Calculated properties

Task: estimate the HSE06-D3(BJ)//r2SCAN+rVV10 with a CCSD(T) cluster correction result for the etch step (*O)SiF3 + ClF3(g) → *OClF2 + SiF4(g) (ClF3 breaking the last Si-O back bond; once the site has reacted with 2 HF) on α-cristobalite SiO2(101) with a surface fluorine density of 4.9 nm⁻² (A_cell = 1.63 nm²) (remark: not checked against measurements; a better way to the gas may need less; other bonds change too).
Answer: desorption energy of the gas-phase product 0.24 eV

Q: What does rev-vdW-DF2 give for atomic Cl adsorbed on Al/Ru-terminated RuAl(110)?
A: The vibrational zero-point energy change accompanying adsorption is 0.03 eV, the Bader net charge Q_ads is -0.62 e, the adsorption-induced work function shift Δφ for a surface area of 1.01 nm² per adsorbate is 0.07 eV and the highest harmonic vibrational frequency of the adsorbate is 218 cm⁻¹.